Compound & Symmetry & Case & Method & Remark & Result \\
\hline
Al2Co5Ir & Amm2 & - & DFT (r2SCAN) & - & DOS near EF (about ±0.4 eV) 0.878 states/eV per atom; spin polarization P close to the Fermi level -68.94 %; maximum spin magnetic moment on a single atom 1.810 μ_B \\
Y6Si2CI6 & C2/m & - & SCAN+rVV10 & doubtful: it includes the strain energy of another functional's geometry & formation energy referenced to the R-3m phases of Y2CI2 and Y2SiI2 23.83 meV per atom \\
ordered HgS0.25Te0.75 & Cm & - & DFT-PBEsol & - & atomic volume 32 Å3/atom \\
Fr2RbScF6 & Fm-3m & Zr substituting for Sc, 1 in 4 & DFT (r2SCAN) & - & substitution energy 3.1 eV \\
TaRh2 & I41/amd & (001) surface, 17.9 Å film & hybrid DFT (HSE06) & doubtful: it includes the strain energy of another functional's geometry & surface formation energy 2.8 J/m² \\
Ni8InSn2 & Immm & (001) surface, 10.9 Å film & hybrid DFT (HSE06) & - & DOS near EF (about ±0.2 eV) 0.555 states/eV per atom \\
Cr8Mo (101) & I4/mmm & 10.8 Å film & hybrid DFT (HSE06) & - & calculated band gap 0.0 eV \\
CsNaSbTl & R3m & - & DFT (r2SCAN) & - & hole effective mass (harmonic mean over directions) 0.479 mₑ \\
Cl6K3Y & R-3 & - & PET-MAD-S 1.6+D3(BJ) (machine-learned potential) & - & ΔHf -2.5 eV/atom \\
CdI2-type cobalt(II) bromide & - & two-dimensional (2D) nanosheet, 2 layers & rVV10 & - & cleavage energy 0.3 J/m² \\
N3RuTa2 & P-62m & - & optB88-vdW & doubtful: it includes the strain energy of another functional's geometry & ΔHf -0.9 eV/atom \\
AtBaBiSr & R3m & - & DFT-PBEsol & - & Debye temperature derived from elastic moduli 131.7 K \\
Ge3PbSSe3 & Cm & - & DFT-PBEsol & - & lattice parameter a 13.47 angstrom; unit cell dimension b 3.978 angstrom; lattice parameter c 6.942 angstrom; calculated density 6.287 g/cm^3; mean NN distance 2.659 angstrom; ∠(a, c) of the conventional cell 99.75 ° \\
MnB & Cmcm & (001) surface, 4.4 Å film & HSEsol & - & work function 4.7 eV \\
Hg3S4Se4Zn5 & Pm & neutral Se monovacancy (VSe) (site 2 of 4), 32-atom cell, from the pure elements & PET-OMAD-S+D3(BJ) (machine-learned potential) & - & formation energy 1.7 eV \\
orthorhombic antiperovskite Ba3OSi & - & substitutional S on the O site (SO), 1 in 8 & DFT-PBEsol & - & substitution energy 1.8 eV \\